Calculated properties

compound & space group & system & theory & distance from the K atom to its nearest neighbour, O (charge +1) [Å] & distance from the K atom to its nearest neighbour, O (charge 0) [Å] \\
\hline
B-niobium(V) oxide & C2/c, monoclinic & K$_\text{i}$ & DD-RSH-CAM & 2.27 & 2.26 \\